DFT results

At the HISS level, the (001) surface of PtAg8 in I4/mmm (8.0 Å film) shows an E_vac − EF of 4.2 eV.

At the HSE06 level, AgLuBaS3 in #63 shows a strong-absorption edge at α = 10 × 10⁴ cm⁻¹ of 3.928 eV, a 589 nm reflectivity of 21.05 %, a n(589 nm) of 2.696, an imaginary refractive index (589 nm) of 0.000, a n(193 nm) of 2.192 and an imaginary refractive index (193 nm) of 1.828.